Computed values

Q: What does hybrid DFT (HSE06) give for a (1 0 0)-oriented MnRbCs₂O₄ surface [No. 44] (film 12.5 angstroms in thickness)?
A: The maximum site-projected spin moment is 1.645 Bohr magnetons.

Q: What does DFT (PBEsol) give for substitutional Sn on the Sb site (8-fold site) in Zr₂CuSb₃ [No. 115] (1 in every 12 substituted)?
A: The average DOS within approximately ±0.4 eV of the Fermi level is 0.587 states/eV per atom.

Q: What does hybrid DFT (HSE06) give for a (1 0 0)-oriented Bi₃SbS₆ surface [No. 36] (film 10.9 angstroms in thickness) (remark: doubtful: the cells may differ in a second way, such as a distortion that only some of them made, so their differences needn't come from the stated change)?
A: The theoretical electronic band gap is 2.36 eV.

Task: estimate the PET-OMAD-S (machine-learned potential) result for a (112̄0)-oriented ordered Ga₀.₅Al₁.₅NP surface [No. 156] (film 7.0 angstroms in thickness).
Answer: E_surf 0.61 J m-2

Q: What does MS-B86bl give for Zr₈C₂SO [No. 12]?
A: The average DOS within approximately ±0.4 eV of the Fermi level is 0.728 states/eV per atom.

Task: estimate the DFT (r2SCAN) result for Cu₂CaSiS₄ [No. 121].
Answer: cell parameter a 5.894 Å and length of lattice vector c 9.006 Å

Q: What does MS0 give for a (1 1 0)-oriented Sn₂PbS₂Se surface [No. 36] (film 17.0 angstroms in thickness) (remark: doubtful: the cells may differ in a second way, such as a distortion that only some of them made, so their differences needn't come from the stated change)?
A: The CBM depth below vacuum is 3.48 eV.

Task: estimate the SevenNet-0 (machine-learned potential) result for a neutral vacancy on the Sc sublattice (site 4 of 4) in Al₂HfSc₉ [No. 123] (24-atom supercell, referenced to the pure elements).
Answer: E_form 1.38 eV

Q: What does DFT (r2SCAN) give for a (1 1 0)-oriented In₄PdY₅ surface [No. 123] (film 5.0 angstroms in thickness)?
A: The average DOS within approximately ±0.2 eV of the Fermi level is 0.863 states/eV per atom.

Q: What does r2SCAN+rVV10 give for Fe substituting for V (4-fold site) in V3C2 [Cmcm] (1 in 18)?
A: The ΔE_sub is 2.01 eV.

Q: What does TM give for VTi [No. 129]?
A: The formation energy per atom is 0.05 eV per atom.

Task: estimate the DFT (PBEsol) result for substitutional Zn on the Pd site in AgPdCa₄ [No. 124] (1 in every 4 substituted).
Answer: average DOS within approximately ±0.4 eV of the Fermi level 0.730 states/eV per atom

Q: What does optPBE-vdW give for substitutional Cu on the Ni site (site 1 of 4) in Ni₈Mn₃Sc [No. 156] (1 in every 24 substituted)?
A: The average DOS within approximately ±0.4 eV of the Fermi level is 0.928 states/eV per atom, the spin polarisation near the Fermi level is -34.34 %, the net spin magnetisation per cell is 42.33 Bohr magnetons and the maximum site-projected spin moment is 3.655 Bohr magnetons.

Task: estimate the DFT (r2SCAN) result for MnTl₂SiSe₄ [No. 121] (remark: not the ground state).
Answer: me* 0.31 m_e

Task: estimate the r2SCAN+SOC result for IrNbTaTi [No. 216] (remark: doubtful: it includes the strain energy of another functional's geometry).
Answer: formation energy per atom -0.54 eV per atom

Q: What does PET-OMat-S (machine-learned potential) give for Ti2WCu4Al [P21/m]?
A: The formation energy per atom is -0.04 eV per atom.

Q: What does r2SCAN+SOC give for a (1 0 0)-oriented Zr₂Hf₂CN surface [No. 65] (film 3.8 angstroms in thickness)?
A: The theoretical electronic band gap is 0.00 eV.

Q: What does DFT (PBEsol) give for a neutral vacancy on the Ni sublattice in Al₃NiRhIr [No. 156] (36-atom supercell, referenced to the pure elements)?
A: The E_form is 0.79 eV.

Task: estimate the SCAN+rVV10 result for Pb3SnS4 [C2/m] (remark: doubtful: it includes the strain energy of another functional's geometry).
Answer: formation energy per atom -0.57 eV per atom

Task: estimate the rSCAN result for Fe₄V₃TaP₄ [No. 6].
Answer: theoretical electronic band gap 0.00 eV

Task: estimate the hybrid DFT (HSE06) result for Sn substituting for P (site 1 of 2) in Cu3P2O8 [R3] (1 in 4) (remark: not the ground state; doubtful).
Answer: theoretical largest eigenvalue gap in the neighborhood of the Fermi level 2.457 eV

Task: estimate the DFT (r2SCAN) result for Ni2AgSn4 [C2/m].
Answer: length of lattice vector c 9.263 Å, ρ 8.377 g/cc, average nearest-neighbor distance 2.635 Å and average bond length from Ag to its 8 closest atoms 2.849 Å

Task: estimate the hybrid DFT (HSE06) result for a (1 0 0)-oriented ordered Mg₀.₄Cd₀.₆Se₀.₄Te₀.₆ surface [No. 44] (film 6.7 angstroms in thickness) (remark: doubtful: the cells may differ in a second way, such as a distortion that only some of them made, so their differences needn't come from the stated change).
Answer: theoretical electronic band gap 2.28 eV

Q: What does r2SCAN+D3(BJ) give for Mo₃S₃SeTe₂ [No. 8]?
A: The me* is 0.76 m_e.

Q: What does hybrid DFT (HSE06) give for substitutional Ta on the Ti site in AlPtMnTi [No. 216] (1 in every 8 substituted) (remark: doubtful: it includes the strain energy of another functional's geometry)?
A: The ΔE_sub is 1.62 eV.

Task: estimate the GAM result for BiNi₄Zr₃AsSb₂ [No. 23].
Answer: mean atomic volume 20.3 Å³/atom

Q: What does MACE-MPA-0 (machine-learned potential) give for AuRu₂Sc₃ [No. 123]?
A: The mean atomic volume is 17.6 Å³/atom.

Q: What does HSE12s give for a (1 1 0)-oriented ordered Sn₀.₂₅Ge₀.₇₅ surface [No. 25] (H-terminated 10.6 Å slab) (remark: doubtful: this k-mesh is coarse for a metal)?
A: The ionisation energy is 4.82 eV.

Q: What does DFT (r2SCAN) give for NbTa₄TiGe₃ [No. 146]?
A: The average DOS within approximately ±0.4 eV of the Fermi level is 0.474 states/eV per atom and the highest Gamma-point phonon wavenumber of the calculated cell is 279.6 cm^-1.

Q: What does hybrid DFT (HSE06) give for a neutral vacancy on the As sublattice (site 1 of 2) in BiLa₄As₂Se [No. 10] (32-atom supercell, referenced to the pure elements) (remark: doubtful: it includes the strain energy of another functional's geometry)?
A: The E_form is 4.26 eV.

Q: What does DFT (PBEsol) give for a (101̄1)-oriented Co₆ScGe₆ surface [No. 191] (film 3.8 angstroms in thickness)?
A: The E_surf is 1.72 J m-2.

Q: What does DFT (PBEsol) give for TlHgKTe [No. 216] (remark: without LO-TO splitting)?
A: The highest optical phonon frequency at Γ is 122 cm^-1.